Simulation summary

Formula & System & Functional & Remark & ¹³⁹La isotropic hyperfine coupling constant [MHz] & b(¹³⁹La) (A∥ = a$_{iso}$ + 2b) [MHz] \\
\hline
hexagonal La$_2$O$_3$ & $\mathrm{Co_{La}}$, charge -1, spin 3/2, about C3v symmetry, nucleus: La with 7 O at 2.37 to 2.84 Å, 3.92 Å from the atom with the most spin, mean of 6 alike & DFT-HSE06 & hardly checked against measurements for such a metal; the isotropic part lacks core polarization & 2.20 & 0.31 \\